Crystal & Space group & Theory & r2SCAN-BTE κ$_l$ ∥ a at 300 K [W/mK] & b-axis κ$_l$ at T = 300 K obtained by solving the BTE with the r²SCAN functional [W/mK] & c-axis lattice thermal conductivity at 300 K from the Boltzmann transport equation with r2SCAN [W/mK] & MFP below which phonons contribute 50% of κ$_{lat}$ at 300 K (r²SCAN, BTE) [nm] & r2SCAN-BTE orientationally averaged lattice thermal conductivity at 300 K in the isotopically pure limit [W/mK] & 4ph scattering rate Γ$_{4ph}$ normalised by the total rate for heat-carrying modes at 300 K (BTE with r2SCAN force constants) [%] \\
\hline
SrZn2N2 & P-3m1 & r2SCAN & 8.40 & 8.40 & 8.94 & 30.7 & 8.79 & 7.5 \\
CuAuS & #63 & r2SCAN & 4.22 & 1.61 & 3.07 & 19.4 & 2.98 & 21.2 \\